Calculated properties

layered hexagonal phase of Al$_{0.67}$Sc$_{0.33}$N with an yttrium cation fraction of 16.7%, constrained to stay flat, clamped to the wurtzite phase's (0001) plane at -2% biaxial strain, one quasi-random Al24Sc16Y8N48 cell by HSE06 on r²SCAN+rVV10 geometries (remark: this method missed its lab check) => calculated E$_g$ (counting any defect levels) 2.03 eV
rs-MgO (16-f.u. supercell, 1 Mg replaced with Cd), stress-free, space group Im-3m by GGA-PBEsol (remark: not checked against measurements) => calculated E$_g$ 3.83 eV
zb AlN with 4.17% anion substitution by As, stress-free, Al48N46As2 cell by LDA (remark: the same calculation in HSE06 missed its lab check) => calculated E$_g$ (counting any defect levels) 1.96 eV
tetragonal (P42/nmc) ZrO$_2$ co-doped with 6.25 at.% Ca and 6.25 at.% W (cation basis), stress-free, one quasi-random Zr28Ca2W2O64 cell by HSE06 on r²SCAN+rVV10 geometries (remark: not checked against measurements) => calculated E$_g$ (counting any defect levels) 4.28 eV
tetragonal (P42/nmc) phase of Hf$_{0.25}$Zr$_{0.75}$O$_2$ doped with Al on 6.25% of cation sites, with 1.56% of the O sites vacant for charge compensation, stress-free, one quasi-random Zr23Hf7Al2O63 cell by LDA (remark: not checked against measurements) => calculated E$_g$ (counting any defect levels) 3.96 eV
Pca2₁ Hf$_{0.5}$Zr$_{0.5}$O$_2$ with Si on 3.12% and Ce on 3.12% of the cation sites, stress-free, one quasi-random Hf15Zr15SiCeO64 cell by HSE06 on r²SCAN+rVV10 geometries (remark: not checked against measurements) => calculated E$_g$ (counting any defect levels) 3.96 eV
a (100) superlattice of anatase TiO2 and GeO2, 3 and 1 cation planes in turn, stress-free, space group Pmma by DD-PBE0 on r²SCAN+rVV10 geometries (remark: not checked against measurements) => calculated E$_g$ 3.69 eV
ZrO$_2$ with the monoclinic P21/c structure, Ba acceptors on 6.25% of the cation sublattice, O-site vacancies (3.12%) providing charge compensation, clamped to the polar phase's (001) plane at -2% biaxial strain, in its own lowest orientation, one quasi-random Zr30Ba2O62 cell by HSE06 on r²SCAN+rVV10 geometries (remark: not checked against measurements) => calculated E$_g$ (counting any defect levels) 5.33 eV
polar Pca2₁ phase of Hf$_{0.25}$Zr$_{0.75}$O$_2$ with 6.25 cat.% Ti, stress-free, one quasi-random Zr23Hf7Ti2O64 cell by r²SCAN+rVV10 (remark: not checked against measurements) => calculated E$_g$ (counting any defect levels) 3.41 eV
perovskite SrZrO3 with 1 Ga for Zr and 1 F for O in 8 formula units, lowest arrangement found, stress-free, space group P1 by LDA (remark: not checked against measurements) => calculated E$_g$ 3.79 eV
magnesium-doped Hf$_{0.5}$Zr$_{0.5}$O$_2$, antipolar orthorhombic phase (Pbca), 6.25% of cation sites doped, 3.12% of oxygen sites vacant as compensation, clamped to the polar phase's (001) plane at +2% biaxial strain, in its own lowest orientation, one quasi-random Hf15Zr15Mg2O62 cell by HSE06 on r²SCAN+rVV10 geometries (remark: not checked against measurements) => calculated E$_g$ (counting any defect levels) 5.15 eV
rock salt ZnO with Mn on 8.33% of the cation sites, stress-free, one quasi-random Zn44Mn4O48 cell by HSE06 on r²SCAN+rVV10 geometries (remark: this method missed its lab check) => calculated E$_g$ (counting any defect levels) 1.61 eV
Pca2₁ Hf$_{0.5}$Zr$_{0.5}$O$_2$ with Sc on 12.5% and W on 6.25% of the cation sites, stress-free, one quasi-random Hf13Zr13Sc4W2O64 cell by r²SCAN (remark: not checked against measurements) => calculated E$_g$ (counting any defect levels) 2.76 eV
Pca2₁ HfO$_2$ with Ca on 3.12% and Mo on 3.12% of the cation sites, stress-free, one quasi-random Hf30CaMoO64 cell, uniform polarization reversal through the tetragonal structure by HSE06 on r²SCAN+rVV10 geometries => calculated E$_g$ (at the transition state) 3.45 eV
wurtzite AlN with Ca on 8.33% of the cation sites and Zr on 8.33% of the cation sites, (0001) film at -2% biaxial strain, one quasi-random Al40Ca4Zr4N48 cell, uniform polarization reversal through the layered hexagonal structure by HSE06 on r²SCAN+rVV10 geometries => calculated E$_g$ (at the transition state) 2.90 eV
rock salt GaN with Be on 25% of the cation sites and Hf on 25% of the cation sites, stress-free, one quasi-random Ga24Be12Hf12N48 cell by HSE06 on r²SCAN+rVV10 geometries (remark: this method missed its lab check) => calculated E$_g$ (counting any defect levels) 3.17 eV
GaN in the flat-layer P6_3/mmc-type hexagonal structure (planarity imposed), with Li on 2.08% and Ti on 4.17% of cation sites, stress-free, one quasi-random Ga45Ti2LiN48 cell by GGA-PBEsol (remark: the same calculation in HSE06 missed its lab check) => calculated E$_g$ (counting any defect levels) 1.46 eV
polar o-Hf$_{0.75}$Zr$_{0.25}$O$_2$ with 12.5% of the cations replaced by Y and 3.12% of the O sites left vacant as compensation, stress-free, one quasi-random Hf21Zr7Y4O62 cell, uniform polarization reversal through the tetragonal structure by HSE06 on r²SCAN+rVV10 geometries => calculated E$_g$ (at the transition state) 5.53 eV
ZrO$_2$ in the antipolar orthorhombic phase, space group Pbca (No. 61), clamped to the polar phase's (011) plane at +3% biaxial strain, in its own lowest orientation by GGA-PBEsol (remark: not checked against measurements) => calculated E$_g$ 3.64 eV
a bilayer of ZrSSe (Se-Zr-S from the bottom) on PtSe2 in AbC BcA stacking, sites lettered from the bottom, anions in capitals, strained to a common lattice by HSE06 on r²SCAN+rVV10 geometries (remark: not checked against measurements) => calculated E$_g$ 1.09 eV
6-layer WS$_2$ in AbA BcB CaC BcB CaC AbA stacking, sites lettered from the bottom, anions in capitals by r²SCAN+rVV10 (remark: not checked against measurements) => calculated E$_g$ 1.22 eV
wurtzite GaN co-doped with Be (25% of cation sites) and Ge (25% of cation sites), stress-free, one quasi-random Ga24Be12Ge12N48 cell by r²SCAN+rVV10 (remark: the same calculation in HSE06 missed its lab check) => calculated E$_g$ (counting any defect levels) 2.33 eV
2D Si$_2$SeTe (SnS prototype), top Si+Se, bottom Si+Te, relaxed from a polar start by GGA-PBEsol (remark: not checked against measurements; another form is lower than the polar one) => calculated E$_g$ 0.17 eV
polar o-Hf$_{0.5}$Zr$_{0.5}$O$_2$ with 3.12% of the cations replaced by Zn and 1.56% of the O sites left vacant as compensation, (001) film at +2% biaxial strain, one quasi-random Zr16Hf15ZnO63 cell, lowest unconstrained path found for polarization reversal in 32 formula units by HSE06 on r²SCAN+rVV10 geometries => calculated E$_g$ (at the transition state) 5.15 eV